Within DFT-r2SCAN, a Ga atom (bonded to 4 O; 3.56 Å from the defect) at an O vacancy holding one H (charge +1; as H on metal; the missing O was bonded to 2 Ga and 1 Zn; nearest metals Ga at 1.8 Å, Ga at 1.9 Å, Zn at 2.6 Å, Zn at 3.0 Å and Zn at 3.2 Å) in low-density a-InGaZnO4 (ρ = 5.24 g/cm³) (remark: not checked against measurements; a learned potential made the glass; without the cell's charged background, about 0.2 eV higher per unit of positive charge; with the core hole its sign may differ) is found to have an initial-state Ga 1s core-level shift (CLS) from the mean Ga binding energy in the defect-free film of 0.41 eV and an initial-state Ga 1s core-level binding energy shift relative to the same atom in the defect-free structure of 0.02 eV.
The reaction [C4H9O3P]H* + MoCl5 → [C4H9O3P]MoCl4* + HCl at a full inhibitor layer of butylphosphonic acid (bound by BuPO3H2 + OH* → PC4H10O3* + H2O; 3.4 per nm²), less one molecule per cell, on amorphous SiO2 surface bearing 4.1 OH groups per nm² (supercell area of 1.45 nm²) was studied in optB88-vdW//r2SCAN+rVV10 (remark: not checked against measurements; a chelated product may be lower; one patch of a glass that a learned potential made; the slab has a lower form), where its reaction energy to the fully separated products, referenced to the separated reactants equals -0.33 eV.